Calculated properties

1. Be7 O11 Si2 (space group P21): r2SCAN V/N 8.1 Å^3/atom
2. In1 Pd3 Si4 (space group C2/m): r2SCAN V/N 17.4 Å^3/atom
3. Ti4Mn6AlGe (space group P-3m1): PBEsol V/N 12.8 Å^3/atom
4. Cd1 Hg3 Rb3 (space group C2/m): r2SCAN V/N 39.4 Å^3/atom
5. Bi1 F6 Mn1 (space group P21/m): r²SCAN+U+rVV10 V/N 13.0 Å^3/atom
6. CaLaO2 (space group P-3m1): r2SCAN V/N 15.5 Å^3/atom
7. Ag1 In1 Se4 Zn2 (space group P-3m1): HSEsol V/N 23.2 Å^3/atom
8. AgMo(PO4)F2 (space group P21/c): r²SCAN+rVV10 V/N 12.6 Å^3/atom
9. Co1 O5 Sc1 Zr1 (space group Cc): r²SCAN+U V/N 11.0 Å^3/atom
10. Cr4 Fe1 Na1 S8 (space group F-43m): r2SCAN V/N 18.7 Å^3/atom
11. Ba2 Ir1 Mg1 O6 (space group P63mc): r2SCAN V/N 13.8 Å^3/atom
12. CuFe2SnC2O4F12 (space group C2/c): r²SCAN+rVV10 V/N 13.4 Å^3/atom
13. In5 Sr1 V3 (space group P-1): r2SCAN V/N 24.1 Å^3/atom
14. C1 Mn2 Tc1 (space group Cmcm): r2SCAN V/N 10.9 Å^3/atom
15. Fe3 N1 S2 (space group Cmc21): r2SCAN V/N 15.8 Å^3/atom
16. Co1 Fe7 K1 Mg2 O16 Sr1 (space group P1): HSE06 V/N 12.4 Å^3/atom
17. ZrGaSi2 (space group Cmmm): r2SCAN V/N 17.4 Å^3/atom
18. Ge1 W26 (space group Im-3m): r2SCAN V/N 15.9 Å^3/atom
19. In4As2Se3 (space group Cc): r²SCAN+rVV10 V/N 28.5 Å^3/atom
20. La1 N1 Ni2 O5 (space group P1): r²SCAN+U V/N 12.5 Å^3/atom
21. GeWO4 (space group Pnna): r2SCAN V/N 13.1 Å^3/atom
22. barium dimolybdate (space group P-1): r2SCAN V/N 15.0 Å^3/atom
23. Br8 Ge1 Sb1 (space group P-1): r²SCAN+rVV10 V/N 32.6 Å^3/atom
24. La2CoN2 (space group I4/mmm): r²SCAN+rVV10 V/N 17.0 Å^3/atom